Calculated properties

B2PSb [No. 160] by PBEsol on HSE06 bands + spin-orbit coupling (remark: doubtful) → isotropically averaged hole mobility (T = 300 K) 2288 cm²/Vs, basal-plane hole mobility at 300 K 2959 cm²/Vs, 300 K hole mobility along the crystallographic c axis 947.2 cm²/Vs, average hole mobility in the strained plane at 300 K 2959 cm²/Vs, μh,⊥ (⊥ to strained plane, T = 300 K) 947.2 cm²/Vs
Al2AsSb [No. 115] by PBEsol on HSE06 bands + spin-orbit coupling (remark: doubtful) → isotropically averaged hole mobility (T = 300 K) 490.5 cm²/Vs, basal-plane hole mobility at 300 K 555.4 cm²/Vs, 300 K hole mobility along the crystallographic c axis 360.7 cm²/Vs, average hole mobility in the strained plane at 300 K 555.4 cm²/Vs, μh,⊥ (⊥ to strained plane, T = 300 K) 360.7 cm²/Vs